Computed values

MoSeTe, 2D sheet by DFT (PBEsol) (remark: doubtful) => CBM depth below vacuum 4.65 eV
TiSSe, 2D sheet, +2.4% biaxial strain in its plane by BLYP (remark: doubtful) => CBM depth below vacuum 5.02 eV
GeS, 2D sheet by DFT-LDA (remark: doubtful: it relaxed to a cell whose proportions differ from the given one's by over 8%) => CBM depth below vacuum 3.46 eV
TiSnF8, 2D sheet by DFT (PBEsol) => CBM depth below vacuum 6.54 eV
BiSbSeTe2, sheet, -3% uniaxial strain along a shortest lattice vector by DFT (PBEsol) => CBM depth below vacuum 4.33 eV
SnScSbTe4, 2D sheet by DFT (r2SCAN) (remark: doubtful) => CBM depth below vacuum 3.70 eV
InSe, sheet, -0.75% biaxial strain in its plane by DFT (PBE) => CBM depth below vacuum 4.49 eV
InTe, 2D sheet, +1% uniaxial strain in its plane, at right angles to a shortest lattice vector by AM05 => CBM depth below vacuum 3.87 eV
Ga4Te2SeS, 2D sheet by DFT (r2SCAN) (remark: doubtful) => CBM depth below vacuum 3.69 eV
Bi2Se2Te, 2D sheet, +1.6% biaxial strain in its plane by DFT (PBEsol) => CBM depth below vacuum 5.15 eV
SnO, 2D sheet by DFT (r2SCAN) => CBM depth below vacuum 2.81 eV
Mo4Se7S, 2D sheet by PW91 (remark: doubtful) => CBM depth below vacuum 3.78 eV
SnS2, sheet by DFT-LDA => CBM depth below vacuum 5.42 eV
BiSbTe3, 2D sheet by DFT (PBE) => CBM depth below vacuum 4.44 eV
Mo2SSe3, 2D sheet by DFT (PBE) (remark: doubtful) => CBM depth below vacuum 3.83 eV
Hf2ZrS6, 2D sheet, -0.75% biaxial strain in its plane by DFT (PBE) => CBM depth below vacuum 5.21 eV